Task: estimate the MACE-MPA-0 (machine-learned potential) result for RbTlO (R3m, no. 160).
Answer: heat of formation -1.0 eV per atom

Q: What does MACE-MPA-0 (machine-learned potential) give for ZrTa2VSi2 (Cm, no. 8)?
A: The minimum optical phonon frequency ω_min at the Γ point (imaginary modes negative) is 81.24 cm-1.

Task: estimate the MACE-MPA-0 (machine-learned potential) result for InLaCuGa2 (I-4m2, no. 119).
Answer: C44 43.16 GPa, νH 0.274, longitudinal acoustic velocity (polycrystalline average) 4.165 km s⁻¹, aggregate shear-wave velocity VS 2.323 km s⁻¹ and Debye temperature from elastic wave velocities 279.0 K

Task: estimate the HISS result for WRuIr2 (P4/mmm, no. 123) (keeping the WRuNi2 lattice).
Answer: N(E) within ~0.2 eV of EF 0.244 states/eV per atom and Fermi velocity averaged over the Fermi surface 8.745 10⁵ m/s

Q: What does r²SCAN+rVV10 give for hcp Rh (pressurized to 8 GPa) (remark: doubtful)?
A: The Fermi velocity averaged over the Fermi surface is 4.123 10⁵ m/s.

Task: estimate the SevenNet-l3i5+D3(BJ) (machine-learned potential) result for ScAl2CNO (R-3m) (+3% uniaxial strain along [11-20]) (remark: without LO-TO splitting).
Answer: highest phonon wavenumber at q = 0 (without LO–TO splitting) 733 cm-1

Task: estimate the PBEsol result for Al2At3 (I41/amd) (on the lattice of Tl2At3) (remark: doubtful: the k-mesh, or the interpolation on it, may be too coarse).
Answer: N(E) within ~0.2 eV of EF 0.263 states/eV per atom

Task: estimate the r²SCAN+SOC result for Mg2PtPd (Cmmm).
Answer: N(E) within ~0.2 eV of EF 0.221 states/eV per atom and Fermi velocity averaged over the Fermi surface 9.957 10⁵ m/s

Task: estimate the HSE06 result for Ba2LaO3F (P4/nmm, no. 129).
Answer: heat of formation -3.1 eV per atom

Q: What does PBEsol give for Mg2Y2LuIn (P-3m1) (-0.75% biaxial strain in the (0001) plane) (remark: without LO-TO splitting)?
A: The highest phonon wavenumber at q = 0 (without LO–TO splitting) is 237 cm-1.

Task: estimate the r2SCAN result for Hf3TiC4 (Pmmm, no. 47).
Answer: density ρ 10.97 g cm⁻³, avg. NN distance rNN 2.265 Å, unit cell dimension a 3.233 Å, lattice constant b 4.577 Å, length of lattice vector c 6.461 Å and average distance from the Ti site to its 6 nearest neighbors 2.261 Å

Q: What does HSE06 give for MgPb2ZnSe4 (P-42m) (on the lattice of MgCd2ZnSe4)?
A: The calculated Eg is 0.6 eV.

Task: estimate the PBEsol result for SrPb2F6 (Immm, no. 71) (remark: without LO-TO splitting).
Answer: highest phonon wavenumber at q = 0 (without LO–TO splitting) 320 cm-1

Q: What does LDA+U give for Mg2CdZnTe4 (P-4m2) (+2% biaxial strain in the (110) plane)?
A: The E_strain is 3.282 meV per atom and the mean in-plane stress σ∥ (positive = tensile) is 0.827 GPa.

Q: What does r2SCAN give for CdCN2 (R-3m) (+1% biaxial strain in the (0001) plane)?
A: The static dielectric constant ε0 is 11.

Q: What does HSE06 give for GdGa3O6 (R3, no. 146) (-1.2% strain applied along the [0001] axis)?
A: The minimum optical phonon frequency ω_min at the Γ point (imaginary modes negative) is 127.4 cm-1.

Task: estimate the PBEsol result for Ba2Sn (I4/mmm, no. 139).
Answer: density ρ 5.076 g cm⁻³, unit cell dimension a 4.357 Å and average distance from the Sn site to its 8 nearest neighbors 3.536 Å

Q: What does LDA give for BaCdIn3 (I-4m2) (+2% uniaxial strain along [100])?
A: The N(E) within ~0.2 eV of EF is 0.378 states/eV per atom.

Task: estimate the r2SCAN result for Ca2Si3O8 (C2/m).
Answer: density ρ 3.599 g cm⁻³, avg. NN distance rNN 1.835 Å, unit cell dimension a 10.99 Å, lattice constant b 5.586 Å, length of lattice vector c 4.666 Å and conventional-cell β 109.7 deg

Task: estimate the revPBE0 result for Li3RhO4 (Cmmm, no. 65) (ε_biax = -1% in the (010) plane).
Answer: largest normal-mode wavenumber at the simulation cell's Brillouin-zone center 710.8 cm-1, maximum local spin moment 0.994 μ_B, E_strain 0.915 meV per atom and mean in-plane stress σ∥ (positive = tensile) -1.660 GPa

Q: What does PBEsol give for ZrCoPtZn (F-43m, no. 216)?
A: The C12 is 163.6 GPa, the C44 is 74.44 GPa, the maximum local spin moment is 0.965 μ_B, the νH is 0.385, the longitudinal acoustic velocity (polycrystalline average) is 4.542 km s⁻¹ and the aggregate shear-wave velocity VS is 1.967 km s⁻¹.

Task: estimate the PET-OMAD-S (machine-learned potential) result for La3Ge (I4/mmm, no. 139).
Answer: volume per atom 28 A^3/atom

Q: What does HSE06 give for BaMgZrSe4 (P4/nbm, no. 125) ((001) in-plane biaxial strain of +2.4%, no out-of-plane cell relaxation)?
A: The calculated Eg is 3.4 eV.

Q: What does PET-OMAD-S (machine-learned potential) give for CuSiBiS (R3m)?
A: The compression modulus is 56 GPa.

Task: estimate the r2SCAN result for Mg2SnGeAs2P2 (C2).
Answer: calculated Eg 1.5 eV

Q: What does PBEsol give for Ca4BiSeSI (I-4m2, no. 119) (remark: doubtful)?
A: The mean electronic dielectric constant ε∞ is 7.557 and the static refractive index n(0) averaged over directions is 2.749.

Task: estimate the LDA result for CoMn8 (I4/mmm) (on the lattice of CoNi8).
Answer: N(E) within ~0.2 eV of EF 1.613 states/eV per atom and maximum local spin moment 0.000 μ_B

Task: estimate the PET-OMAD-S (machine-learned potential) result for CsRbHgGeSe4 (I-4, no. 82).
Answer: largest normal-mode wavenumber at the simulation cell's Brillouin-zone center 258.3 cm-1

Task: estimate the HSE12 result for Pd3Cd (R-3m).
Answer: N(E) within ~0.4 eV of EF 0.540 states/eV per atom

Q: What does PBEsol give for Fe6Co4NiPt (C2/m, no. 12)?
A: The longitudinal acoustic velocity (polycrystalline average) is 5.205 km s⁻¹, the aggregate shear-wave velocity VS is 2.264 km s⁻¹ and the Debye temperature from elastic wave velocities is 337.4 K.

Task: estimate the DD-PBE0 result for PbTi2SnO6 (Amm2) (+3.6% biaxial strain in the (001) plane, other dimensions held).
Answer: calculated direct band gap 2.738 eV

Q: What does PET-OMat-S (machine-learned potential) give for Nb6TaZn (I4/mmm, no. 139)?
A: The volume per atom is 18 A^3/atom.